| formula | case | functional | remark | ΔE_B(Zn 1s, initial state) with respect to the pristine-film Zn average [eV] | change in the atom's initial-state Zn 1s binding energy on introducing the defect [eV] |
|---|---|---|---|---|---|
| Ga-Zn-O in the amorphous phase (Ga:Zn at. ratio 1:1) | Zn atom (bonded to 4 O; 3.11 Å from the defect) at an O vacancy with one H 3.9 Å away (charge -1; as H on metal; the missing O was bonded to 3 Ga; the metals nearest to the vacant site are Ga at 1.3 Å, Ga at 1.5 Å, Zn at 1.8 Å, Zn at 3.2 Å and Zn at 3.3 Å) | DFT (r2SCAN) | not checked against measurements; a learned potential made the glass; metals trap two of the electrons; without the cell's charged background, about 0.2 eV higher per unit of positive charge; with the core hole its sign may differ | -0.07 | 0.03 |
| amorphous Ga-Zn oxide (Ga:Zn = 1:5) | Zn atom (bonded to 4 O; 2.56 Å from the defect) at an O vacancy holding two H (charge +2; as one H on metal and a hydroxyl; the missing O was bonded to 4 Zn; nearest metals Zn at 1.9 Å, Zn at 1.9 Å, Zn at 2.3 Å, Zn at 2.9 Å and Zn at 3.1 Å) | DFT (r2SCAN) | not checked against measurements; a learned potential made the glass; without the cell's charged background, about 0.2 eV higher per unit of positive charge; with the core hole its sign may differ | 0.37 | 0.09 |
| amorphous 1:1:2 indium-gallium-zinc oxide | Zn atom (neighbours O at 1.97, 1.99 and 2.01 Å; H at 1.70 Å; nearest metal Zn at 2.60 Å; 1.7 Å from the defect) at an O vacancy with one H 4.8 Å away (charge -1; as H on metal; the missing O was bonded to 1 In and 2 Zn; the metals nearest to the vacant site are In at 1.4 Å, Zn at 2.0 Å, Zn at 2.5 Å, Zn at 3.1 Å and Zn at 3.3 Å) | DFT (r2SCAN) | not checked against measurements; a learned potential made the glass; metals trap two of the electrons, and in HSE06 such forms are almost never as stable as charge +1; without the cell's charged background, about 0.2 eV higher per unit of positive charge; with the core hole its sign may differ | 0.27 | 0.05 |
| Ga-Zn-O in the amorphous phase (Ga:Zn at. ratio 1:2) | Zn atom (bonded to 5 O; 3.71 Å from the defect) at an O vacancy with one H 3.8 Å away (charge -1; as H on metal; the missing O was bonded to 2 Ga and 1 Zn; the metals nearest to the vacant site are Zn at 1.7 Å, Ga at 1.8 Å, Zn at 2.1 Å, Zn at 2.4 Å and Zn at 2.8 Å) | DFT (r2SCAN) | not checked against measurements; a learned potential made the glass; metals trap two of the electrons, and in HSE06 such forms are almost never as stable as charge +1; without the cell's charged background, about 0.2 eV higher per unit of positive charge; with the core hole its sign may differ | 0.56 | 0.24 |
| In-Zn-O in the amorphous phase (In:Zn at. ratio 1:5) | Zn atom (bonded to 4 O; 3.97 Å from the defect) at interstitial H (charge -1; as H on metal; nearest metals Zn at 1.6 Å, Zn at 1.7 Å, Zn at 2.4 Å, Zn at 2.5 Å and In at 3.1 Å) | DFT (r2SCAN) | not checked against measurements; a learned potential made the glass; usually not the lowest form at this charge; without the cell's charged background, about 0.2 eV higher per unit of positive charge; with the core hole its sign may differ | 0.05 | -0.06 |
| In-Zn-O in the amorphous phase (In:Zn at. ratio 1:1) | Zn atom (bonded to 4 O; 3.87 Å from the defect) at an O vacancy (charge 0; the missing O was bonded to 4 In; nearest metals In at 1.4 Å, In at 2.0 Å, In at 2.4 Å, In at 2.5 Å and Zn at 3.3 Å) | DFT (r2SCAN) | not checked against measurements; a learned potential made the glass; with the core hole its sign may differ | -0.15 | 0.03 |
| In-Zn-O in the amorphous phase (In:Zn at. ratio 1:3) | Zn atom (bonded to 4 O and 1 H; to 4 O without the defect; 1.97 Å from the defect) at an O vacancy holding one H (charge +1; as H on metal; the missing O was bonded to 4 Zn; nearest metals Zn at 1.9 Å, Zn at 2.0 Å, Zn at 2.0 Å, Zn at 3.0 Å and Zn at 3.5 Å) | DFT (r2SCAN) | not checked against measurements; a learned potential made the glass; without the cell's charged background, about 0.2 eV higher per unit of positive charge; with the core hole its sign may differ | 0.56 | 0.72 |
| amorphous 1:3:6 indium-gallium-zinc oxide | Zn atom (bonded to 4 O; 3.64 Å from the defect) at an O vacancy (charge +2; the missing O was bonded to 1 Ga and 3 Zn; nearest metals Zn at 1.7 Å, Ga at 2.3 Å, Ga at 2.6 Å, Zn at 2.8 Å and Zn at 2.8 Å) | DFT (r2SCAN) | not checked against measurements; a learned potential made the glass; includes a lasting rearrangement of the glass; without the cell's charged background, about 0.2 eV higher per unit of positive charge; with the core hole its sign may differ | 0.21 | -0.22 |
| amorphous In-Ga-Zn oxide (In:Ga:Zn = 10:1:1) | Zn atom (neighbours O at 1.92, 2.04 and 2.07 Å; H at 1.65 Å; nearest metal Zn at 3.22 Å; 1.65 Å from the defect) at an O vacancy holding one H (charge -1; as H on metal; the missing O was bonded to 3 In and 1 Zn; nearest metals In at 2.1 Å, In at 2.1 Å, Zn at 2.2 Å, In at 2.6 Å and Zn at 3.7 Å) | DFT (r2SCAN) | not checked against measurements; a learned potential made the glass; it may ionize in a larger cell; metals trap two of the electrons, and in HSE06 such forms are almost never as stable as charge +1; without the cell's charged background, about 0.2 eV higher per unit of positive charge; with the core hole its sign may differ | 0.46 | 0.53 |
| In-Zn-O in the amorphous phase (In:Zn at. ratio 2:1) | Zn atom (bonded to 5 O; to 4 O without the defect; 2.88 Å from the defect) at interstitial H (charge -1; as a hydroxyl; nearest metals Zn at 2.4 Å, Zn at 2.7 Å, Zn at 2.7 Å, In at 2.8 Å and In at 2.9 Å) | DFT (r2SCAN) | not checked against measurements; a learned potential made the glass; it may ionize in a larger cell; metals trap two of the electrons, and in HSE06 such forms are almost never as stable as charge +1; includes a lasting rearrangement of the glass; without the cell's charged background, about 0.2 eV higher per unit of positive charge; with the core hole its sign may differ | -0.13 | -0.05 |
| low-density amorphous structure of InGaZnO4 at 4.75 grams per cubic centimetre | Zn atom (bonded to 4 O; 2.86 Å from the defect) at an O vacancy holding two H (charge 0; as two H on metals; the missing O was bonded to 1 In and 3 Zn; nearest metals Zn at 1.8 Å, In at 1.9 Å, Zn at 2.0 Å, Zn at 3.2 Å and Zn at 3.2 Å) | DFT (r2SCAN) | not checked against measurements; a learned potential made the glass; includes a lasting rearrangement of the glass; with the core hole its sign may differ | -0.40 | -0.13 |
| amorphous Ga-Zn oxide (Ga:Zn = 2:1) | Zn atom (bonded to 4 O; 3.14 Å from the defect) at interstitial H (charge -1; as H on metal; nearest metals Ga at 1.5 Å, Ga at 2.6 Å, Ga at 2.8 Å, Ga at 3.1 Å and Zn at 3.1 Å) | DFT (r2SCAN) | not checked against measurements; a learned potential made the glass; usually not the lowest form at this charge; includes a lasting rearrangement of the glass; without the cell's charged background, about 0.2 eV higher per unit of positive charge; with the core hole its sign may differ | 0.14 | 0.06 |
| amorphous In-Ga-Zn oxide (In:Ga:Zn = 5:1:6) | Zn atom (bonded to 4 O; 3.95 Å from the defect) at interstitial H (charge -1; as H on metal; nearest metals Zn at 1.6 Å, Zn at 1.7 Å, In at 3.1 Å, In at 3.4 Å and Zn at 3.4 Å) | DFT (r2SCAN) | not checked against measurements; a learned potential made the glass; usually not the lowest form at this charge; includes a lasting rearrangement of the glass; without the cell's charged background, about 0.2 eV higher per unit of positive charge; with the core hole its sign may differ | 0.50 | 0.23 |
| amorphous Ga-Zn oxide (Ga:Zn = 5:1) | Zn atom (bonded to 4 O; 3.71 Å from the defect) at an O vacancy holding one H (charge -1; as H on metal; the missing O was bonded to 3 Ga; nearest metals Ga at 1.9 Å, Ga at 2.0 Å, Ga at 2.5 Å, Ga at 2.9 Å and Zn at 3.0 Å) | DFT (r2SCAN) | not checked against measurements; a learned potential made the glass; metals trap two of the electrons; includes a lasting rearrangement of the glass; without the cell's charged background, about 0.2 eV higher per unit of positive charge; with the core hole its sign may differ | -0.11 | -0.01 |
| amorphous 2:1:3 indium-gallium-zinc oxide | Zn atom (bonded to 4 O; 2.53 Å from the defect) at interstitial H (charge +1; as a hydroxyl; nearest metals In at 2.4 Å, Zn at 2.4 Å, Zn at 2.5 Å, Zn at 2.6 Å and Zn at 2.7 Å) | DFT (r2SCAN) | not checked against measurements; a learned potential made the glass; without the cell's charged background, about 0.2 eV higher per unit of positive charge; with the core hole its sign may differ | -0.02 | -0.21 |
| amorphous 2:1:2 indium-gallium-zinc oxide | Zn atom (bonded to 4 O; 2.40 Å from the defect) at interstitial H (charge -1; as a hydroxyl; nearest metals Zn at 2.3 Å, Zn at 2.4 Å, In at 2.4 Å, Zn at 2.5 Å and Ga at 3.3 Å) | DFT (r2SCAN) | not checked against measurements; a learned potential made the glass; it may ionize in a larger cell; metals trap two of the electrons, and in HSE06 such forms are almost never as stable as charge +1; without the cell's charged background, about 0.2 eV higher per unit of positive charge; with the core hole its sign may differ | 0.01 | 0.15 |
| amorphous In-Zn oxide (In:Zn = 1:2) | Zn atom (bonded to 4 O; 2.74 Å from the defect) at an O vacancy holding one H (charge +1; as H on metal; the missing O was bonded to 1 In and 3 Zn; nearest metals Zn at 1.7 Å, In at 1.9 Å, Zn at 2.2 Å, Zn at 2.7 Å and In at 3.3 Å) | DFT (r2SCAN) | not checked against measurements; a learned potential made the glass; without the cell's charged background, about 0.2 eV higher per unit of positive charge; with the core hole its sign may differ | 0.13 | 0.11 |
| amorphous 3:2:1 indium-gallium-zinc oxide | Zn atom (bonded to 4 O; 2.76 Å from the defect) at an O vacancy holding one H (charge -1; as H on metal; the missing O was bonded to 2 In and 2 Ga; nearest metals Ga at 1.6 Å, In at 2.1 Å, Ga at 2.2 Å, In at 2.8 Å and Zn at 3.4 Å) | DFT (r2SCAN) | not checked against measurements; a learned potential made the glass; it may ionize in a larger cell; metals trap two of the electrons, and in HSE06 such forms are almost never as stable as charge +1; without the cell's charged background, about 0.2 eV higher per unit of positive charge; with the core hole its sign may differ | -0.25 | -0.01 |